First-principles data

Ni6SbSe2 [I4mm], on the lattice of Ni6SbTe2 / PW91 / mean density of states in a window of roughly ±0.2 eV centred on E$_{F}$ 0.869 states/eV per atom